Computed values

| Formula | Space group | System | Theory | Remark | Result |
|---|---|---|---|---|---|
| H abstraction from the hfac ligand, Ir(hfac)(CO)2* → Ir(CF3C(O)CC(CF3)O)(CO)2* + H*, on Si-covered Ir(111) (7.4 nm⁻²) | - | 1.61 nm² cell, hfac: hexafluoroacetylacetonate | harmonic transition-state theory on r2SCAN+rVV10//rev-vdW-DF2 | the same calculation in rev-vdW-DF2 missed its lab check on clean surfaces' barriers; the surface itself rearranges; may be too fast, as any rise to the separated fragments isn't counted | log10 of the forward rate constant in s⁻¹ at 200 °C -6.8; log10 of the forward rate constant in s⁻¹ at 300 °C -3.2; log10 of the forward rate constant in s⁻¹ at 400 °C -0.6; log10 γ at 300 °C, γ = reaction probability per gas-surface collision 0.0 |
| Q³ α-cristobalite SiO2(101) surface (4.9 SiOH nm⁻²) | - | band of the antisymmetric deformation of CH3 bonded to Si (6 modes per cell) at the reacting site before the step O-SiMe3* + SiCl4 → O-SiCl3* + SiMe3Cl (earlier: SiMe3(NMe2) binds at O-H and loses NMe2 as HNMe2), 1.6 nm² surface cell | HSE06-D3(BJ) | such values missed their lab check in r2SCAN+rVV10 | ω_harm (intensity-weighted mean) 1457 cm^-1 |
| (111) face of bare rhodium | - | ordered monolayer of the carboxylic acid C5H10O2 (R-COOH → RCOO* + ½ H2, R = butyl), Γ = 5.36 molecules nm⁻², 1/cell | rev-vdW-DF2 | this kind of calculation missed its lab check; such changes were mostly too negative | ΔWF upon coating -1.75 eV |
| amorphous mixed oxide of indium, gallium and zinc in the atomic proportions 2:1:3 | - | In atom (bonded to 6 O; 2.18 Å from the defect) at an O vacancy with one H 3.7 Å away (charge +1; as H on metal; the missing O was bonded to 3 In and 2 Zn; the metals nearest to the vacant site are Zn at 2.2 Å, In at 2.2 Å, In at 2.3 Å, In at 2.5 Å and Zn at 2.5 Å) | LAK on r2SCAN geometries | such values missed their lab check, which had only other elements; a learned potential made the glass | ¹¹⁵In C_Q 137 MHz |
| amorphous InGaZnO4 of low density (5.53 g/cm³) | - | O atom (bonded to 2 In and 1 Zn; 2.38 Å from the defect) at an O vacancy holding one H (charge -1; as H on metal; the missing O was bonded to 3 In and 1 Zn; nearest metals Zn at 2.1 Å, In at 2.3 Å, In at 2.5 Å, In at 2.5 Å and In at 2.8 Å) | LAK on r2SCAN geometries | such values missed their lab check; a learned potential made the glass; it may ionize in a larger cell; metals trap two of the electrons, and in HSE06 such forms are almost never as stable as charge +1 | ¹⁷O QCC (C_Q) 2.58 MHz |
| a free-standing (-111) film of 6 cation layers cut from monoclinic (P21/c) Hf0.5Zr0.5O2 | - | Hf and Zr in alternate planes, with 2 H2O taken up on each face per 44 Å² cell | r2SCAN+rVV10 | the same calculation in HSE06 missed its lab check; sensitive to the arrangement of H; the k-mesh can miss a band edge | ionization energy from the bulk VBM at the surface with the higher vacuum level 6.59 eV; ionization energy from the bulk VBM at the surface with the lower vacuum level 6.55 eV |
| bilayer of MoSSe (S-Mo-Se from the bottom) on MoSSe (Se-Mo-S from the bottom) sliding from AbA BcB to AbA CaC stacking | - | 8 GPa pressure applied perpendicular to the layers, first letter is the lowest site, anion sites in capitals | LDA | not checked against measurements | lattice parameter fixed to that of the isolated monolayer 3.182 angstrom; change in the electrostatic potential rise from the vacuum below to the vacuum above 365.2 mV; switchable 2D polarisation (half the magnitude of the change in vertical dipole per unit area) 1.617 pC/m; E_barrier for interlayer sliding 69.10 meV per unit cell; sliding barrier per area ΔE/A 7.883 meV Å⁻²; interlayer shear strength 2139 MPa |
| amorphous In-Zn mixed oxide with a molar In-to-Zn ratio of 2:1 | - | Zn atom (bonded to 4 O; 3.68 Å from the defect) at interstitial H (charge -1; as H on metal; nearest metals In at 1.8 Å, In at 1.9 Å, In at 3.0 Å, In at 3.4 Å and Zn at 3.7 Å) | HSE06 on r2SCAN geometries | such values missed their lab check; a learned potential made the glass; usually not the lowest form at this charge; includes a lasting rearrangement of the glass | ⁶⁷Zn quadrupolar coupling constant C_Q 32.7 MHz |
| am-Ga2O3 | - | Ga atom (bonded to 4 O; 2.41 Å from the defect) at interstitial H (charge -1; as H on metal; nearest metals Ga at 1.5 Å, Ga at 2.4 Å, Ga at 3.1 Å, Ga at 3.2 Å and Ga at 3.3 Å) | LAK on r2SCAN geometries | such values missed their lab check; a learned potential made the glass; usually not the lowest form at this charge; the sign means little, as η is near 1 | ⁷¹Ga quadrupole coupling constant (C_Q) -10.6 MHz |
| bare Cu(111) | - | C atom (bonded to 3 C and As) of intact adsorbed AsH2(tBu), coverage 1.14 per nm² | r2SCAN+rVV10 | - | d_C-C 1.52 angstrom; bond length d(C-As) 2.01 angstrom; height above the topmost non-hydrogen atom of the adsorbate-free surface 3.7 angstrom |
| Ni2Si | Pnma | Mo on Ni's site, the lowest of the inequivalent sites, rich limits set by the pure elements or spontaneous vacancies, ignoring other compounds | PBEsol on r2SCAN geometries | not checked against measurements | dissolution energy of Mo from bulk Mo (Ni-rich) 1.10 eV; dissolution energy of Mo from bulk Mo (Si-rich) 0.16 eV |
| amorphous mixed oxide of indium, gallium and zinc in the atomic proportions 3:1:1 | - | In atom (bonded to 6 O at 2.13 to 2.24 Å), defect-free, melt-quenched sample 6 | HSE06 on r2SCAN geometries | such values missed their lab check, which had only other elements; a learned potential made the glass | ¹¹⁵In C_Q 152 MHz |